| compound | system | functional | remark | result |
|---|---|---|---|---|
| OH-covered amorphous SiO2 (4.1 nm⁻²) | etch step (*O)SiF3 + HF(g) + HF(g) → *OH + HF(g) + SiF4(g) (HF breaking the last Si-O back bond, with a second HF as the proton's relay; once the site has reacted with 1 HF), initial bond lengths at one Si site: Si–F 1.56, 1.57, 1.57 Å, Si–O 1.59 Å, cell area 1.45 nm² | r2SCAN+rVV10 | this method missed its lab check on barriers; one patch of a glass that a learned potential made; one site of one small amorphous model; the surface is metastable, as it has a lower form | activation barrier (from the adsorbed state) 1.29 eV; transition-state energy (relative to the separated reactants) -0.04 eV; reverse barrier (from the adsorbed products) 1.11 eV |
| H-covered Si(001)-2×1 with unrebonded SB steps | reaction AsH3(g) + H* → AsH2* + H2(g) (exchange with a surface group; the two bonds swap partners) at a surface Si atom at a step's edge, 4.73 nm² cell | ωB97M-V//r2SCAN+rVV10 | not checked against measurements | activation barrier (from the adsorbed state) 2.44 eV; transition-state energy (relative to the separated reactants) 2.16 eV; reverse barrier (from the adsorbed products) 2.47 eV; overall barrier (largest rise from any state to a later one, desorption included) 2.44 eV |